DFT results

At the r²SCAN+rVV10 level, a shorted capacitor of polar (Pca21) HfO2 (001) between CoAl(110) electrodes (8 cation planes thick, CsCl-type CoAl strained to fit the film, abrupt single-domain model, polarization counted from cubic fluorite, at the interface that the polarization points away from) (remark: not checked against measurements; the electrode is strained by up to 7.3%) shows an areal number density of film Hf to electrode Al contacts of 16.6 per nm², a minimum Hf(film)–Al(electrode) interatomic distance d_min of 2.92 angstrom, a ⟨d⟩ of Hf(film)–Al(electrode) contacts of 3.24 angstrom, an areal number density of film Hf to electrode Co contacts of 10.2 per nm², a minimum Hf(film)–Co(electrode) interatomic distance d_min of 3.14 angstrom and a ⟨d⟩ of Hf(film)–Co(electrode) contacts of 3.23 angstrom.